- NaAcPb2Se4 (I4/mmm): r2SCAN cell volume per atom 29.8 Å³ per atom
- BaCd2Sb (P4mm): SCAN+rVV10 DOS within ~0.2 eV of EF 0.470 states/eV per atom, Fermi velocity averaged over the Fermi surface 4.562 10⁵ m/s